Simulation summary

## amorphous 60SnO2·28.9HfO2·11.1Ga2O3
r²SCAN results
remark: a learned potential made the glass
static dielectric constant: 14.8